First-principles data

Task: estimate the DFT-r2SCAN result for IrSnAs in P21/c.
Answer: reflectance at a wavelength of 450 nm 45 %, reflectance at a wavelength of 550 nm 37 %, reflectance at a wavelength of 633 nm 37 % and reflectance at a wavelength of 650 nm 38 %